Calculated properties

Na₃K₃Sb₂AsH₃ (R3) by optB88-vdW (remark: doubtful: it includes the strain energy of another functional's geometry) => enthalpy of mixing ΔH_mix from the P3m1 end members KNaSbH and KNaAsH 2.326 meV per atom